DFT results

Formula; Symmetry; System; Method; Result
Li8Na4PSn3; Pm-3m; -; r2SCAN meta-GGA; "reflectivity difference ΔR between polarisations at λ = 633 nm 0 points; ⟨ε2^inter⟩ (λ = 800–2500 nm) 14.6; average 700–1350 nm optical absorption per particle volume for a small spherical nanoparticle in water 24.6 μm² per μm³; average 400–700 nm optical absorption per particle volume for a small spherical nanoparticle in water 9.2 μm² per μm³"
Al11Cu5Li16; I-43m; -; r2SCAN meta-GGA; "reflectivity difference ΔR between polarisations at λ = 633 nm 0 points; color coordinate difference a* − b* 45"
Ge5Li13Mg3Pd5Te3; R3m; wavelength: 633, thickness: 10; DFT (PBEsol); "reflectivity difference ΔR between polarisations at λ = 633 nm 11 points; color coordinate difference a* − b* 24"
LiSrO; P4/nmm; -; r2SCAN meta-GGA; "reflectivity difference ΔR between polarisations at λ = 633 nm 11 points; color coordinate difference a* − b* 19"
Li5Si2Zn; I-42d; -; r2SCAN meta-GGA; "reflectivity difference ΔR between polarisations at λ = 633 nm 0 points; ⟨ε2^inter⟩ (λ = 800–2500 nm) 7.3; average 700–1350 nm optical absorption per particle volume for a small spherical nanoparticle in water 21.7 μm² per μm³; average 400–700 nm optical absorption per particle volume for a small spherical nanoparticle in water 4.9 μm² per μm³"
Ga2InO6Sn; Pnnm; -; r2SCAN meta-GGA; "reflectivity difference ΔR between polarisations at λ = 633 nm 22 points; ⟨ε2^inter⟩ (λ = 800–2500 nm) 6.4; average 700–1350 nm optical absorption per particle volume for a small spherical nanoparticle in water 22.3 μm² per μm³; average 400–700 nm optical absorption per particle volume for a small spherical nanoparticle in water 9.1 μm² per μm³"
Li6Zn5Mo11N22; P3m1; -; r²SCAN+rVV10; reflectivity difference ΔR between polarisations at λ = 633 nm 10 points
SrNiH3; P63/mmc; -; r2SCAN meta-GGA; "reflectivity difference ΔR between polarisations at λ = 633 nm 6 points; ⟨ε2^inter⟩ (λ = 800–2500 nm) 11.8; average 700–1350 nm optical absorption per particle volume for a small spherical nanoparticle in water 25.4 μm² per μm³; average 400–700 nm optical absorption per particle volume for a small spherical nanoparticle in water 17.4 μm² per μm³"
Nb4O3N; Pm-3m; -; r2SCAN meta-GGA; "reflectivity difference ΔR between polarisations at λ = 633 nm 0 points; ⟨ε2^inter⟩ (λ = 800–2500 nm) 88.8; average 700–1350 nm optical absorption per particle volume for a small spherical nanoparticle in water 1.6 μm² per μm³; average 400–700 nm optical absorption per particle volume for a small spherical nanoparticle in water 10.8 μm² per μm³"
LiMgN6Nb3Zn; C2; -; r2SCAN meta-GGA; reflectivity difference ΔR between polarisations at λ = 633 nm 8 points
Ag2Br; Cmcm; -; r2SCAN meta-GGA; reflectivity difference ΔR between polarisations at λ = 633 nm 35 points
HfN6ScZn6; P-3m1; -; r2SCAN meta-GGA; "reflectivity difference ΔR between polarisations at λ = 633 nm 7 points; ⟨ε2^inter⟩ (λ = 800–2500 nm) 2.1; average 700–1350 nm optical absorption per particle volume for a small spherical nanoparticle in water 9.7 μm² per μm³; average 400–700 nm optical absorption per particle volume for a small spherical nanoparticle in water 3.9 μm² per μm³"
La2BiO2; I4/mmm; -; r2SCAN meta-GGA; "reflectivity difference ΔR between polarisations at λ = 633 nm 24 points; color coordinate difference a* − b* 38"
bismuth dioxide; P42/mnm; -; r2SCAN meta-GGA; "reflectivity difference ΔR between polarisations at λ = 633 nm 1 points; ⟨ε2^inter⟩ (λ = 800–2500 nm) 1.3; average 700–1350 nm optical absorption per particle volume for a small spherical nanoparticle in water 26.7 μm² per μm³; average 400–700 nm optical absorption per particle volume for a small spherical nanoparticle in water 7.7 μm² per μm³"
Ba5CsNb3O18Ta3; Pmm2; -; r2SCAN meta-GGA; "reflectivity difference ΔR between polarisations at λ = 633 nm 5 points; color coordinate difference a* − b* 46"
AcBaC4; C2/m; wavelength: 633, thickness: 10; r2SCAN meta-GGA; reflectivity difference ΔR between polarisations at λ = 633 nm 41 points
Ba2NbO4; I4/mmm; -; r2SCAN meta-GGA; "reflectivity difference ΔR between polarisations at λ = 633 nm 10 points; ⟨ε2^inter⟩ (λ = 800–2500 nm) 3.1; average 700–1350 nm optical absorption per particle volume for a small spherical nanoparticle in water 23.9 μm² per μm³; average 400–700 nm optical absorption per particle volume for a small spherical nanoparticle in water 2.8 μm² per μm³"
NaLi7Cu4Pb2Sn2; P-42m; -; r2SCAN meta-GGA; "reflectivity difference ΔR between polarisations at λ = 633 nm 5 points; color coordinate difference a* − b* 74"
Cs2ORb4; I4/mmm; -; r2SCAN meta-GGA; "reflectivity difference ΔR between polarisations at λ = 633 nm 6 points; ⟨ε2^inter⟩ (λ = 800–2500 nm) 4.1; average 700–1350 nm optical absorption per particle volume for a small spherical nanoparticle in water 55.5 μm² per μm³; average 400–700 nm optical absorption per particle volume for a small spherical nanoparticle in water 16.1 μm² per μm³"
Bi2K4O; I4/mmm; -; r2SCAN meta-GGA; reflectivity difference ΔR between polarisations at λ = 633 nm 68 points
BiGaO5Y2; P-6m2; -; r2SCAN meta-GGA; "reflectivity difference ΔR between polarisations at λ = 633 nm 2 points; ⟨ε2^inter⟩ (λ = 800–2500 nm) 0.0; average 700–1350 nm optical absorption per particle volume for a small spherical nanoparticle in water 23.1 μm² per μm³; average 400–700 nm optical absorption per particle volume for a small spherical nanoparticle in water 23.8 μm² per μm³"
hafnium nitride; P63/mmc; -; r2SCAN meta-GGA; "reflectivity difference ΔR between polarisations at λ = 633 nm 16 points; ⟨ε2^inter⟩ (λ = 800–2500 nm) 65.7; average 700–1350 nm optical absorption per particle volume for a small spherical nanoparticle in water 2.9 μm² per μm³; average 400–700 nm optical absorption per particle volume for a small spherical nanoparticle in water 42.8 μm² per μm³"
rock-salt zirconium nitride; Fm-3m; -; r2SCAN meta-GGA; reflectivity difference ΔR between polarisations at λ = 633 nm 0 points
Nd3SrTe4; R-3m; -; r2SCAN meta-GGA; "reflectivity difference ΔR between polarisations at λ = 633 nm 21 points; ⟨ε2^inter⟩ (λ = 800–2500 nm) 18.0; average 700–1350 nm optical absorption per particle volume for a small spherical nanoparticle in water 27.6 μm² per μm³; average 400–700 nm optical absorption per particle volume for a small spherical nanoparticle in water 12.9 μm² per μm³"
F24Ge4Hg9Sc2; P-1; wavelength: 633, thickness: 10; r²SCAN+D4; reflectivity difference ΔR between polarisations at λ = 633 nm 68 points
Ca2NaNb4O12Sr; Pmmn; -; r2SCAN meta-GGA; "reflectivity difference ΔR between polarisations at λ = 633 nm 42 points; ⟨ε2^inter⟩ (λ = 800–2500 nm) 0.6; average 700–1350 nm optical absorption per particle volume for a small spherical nanoparticle in water 49.0 μm² per μm³; average 400–700 nm optical absorption per particle volume for a small spherical nanoparticle in water 2.9 μm² per μm³"
Na4NbO4; P2/c; -; r2SCAN meta-GGA; "reflectivity difference ΔR between polarisations at λ = 633 nm 10 points; ⟨ε2^inter⟩ (λ = 800–2500 nm) 1.8; average 700–1350 nm optical absorption per particle volume for a small spherical nanoparticle in water 27.0 μm² per μm³; average 400–700 nm optical absorption per particle volume for a small spherical nanoparticle in water 3.4 μm² per μm³"
Cs5RbO; Immm; -; r2SCAN meta-GGA; reflectivity difference ΔR between polarisations at λ = 633 nm 14 points
O8SrTa3; Cmmm; -; r2SCAN meta-GGA; "reflectivity difference ΔR between polarisations at λ = 633 nm 53 points; ⟨ε2^inter⟩ (λ = 800–2500 nm) 3.4; average 700–1350 nm optical absorption per particle volume for a small spherical nanoparticle in water 28.6 μm² per μm³; average 400–700 nm optical absorption per particle volume for a small spherical nanoparticle in water 1.6 μm² per μm³"